Simulation summary

Calculations on a neutral Pd-site vacancy (V<sub>Pd</sub>) in Pd<sub>2</sub>CuGa in I4/mmm with r²SCAN with the RPA's correction yield a RPA-corrected palladium vacancy formation energy of 1.73 eV.